reaction Ru(C2H5)Cp(CO)* → Ru(C2H5)(Cp)* + CO* on Ru(0001) by harmonic transition-state theory on RPBE//rev-vdW-DF2 → log10 of the forward rate constant in s⁻¹ at 200 °C 13.0, log10 of the forward rate constant in s⁻¹ at 300 °C 13.1, log10 of the forward rate constant in s⁻¹ at 400 °C 13.1, base-10 logarithm of the per-site reverse rate constant in s⁻¹ at 300 °C and unit coverages 7.9
MoCl dissociation step (MoCl(a) → Mo(a) + Cl(a)) on Mo(321) with an existing silicon adlayer of 16.2 atoms/nm², in-plane cell area 1.11 nm² by harmonic transition-state theory on RPBE//rev-vdW-DF2 (remark: the surface itself rearranges) → log10 of the forward rate constant in s⁻¹ at 200 °C 6.9, log10 of the forward rate constant in s⁻¹ at 300 °C 7.9, log10 of the forward rate constant in s⁻¹ at 400 °C 8.5